Calculated properties

Formula	Space group	Functional	Remark	ΔE_mix vs. R-3m NaLaSe2 and R-3m NaLaS2 [meV per atom]
NaLaSeS	C2/m	r2SCAN0	doubtful: it includes the strain energy of another functional's geometry	5.910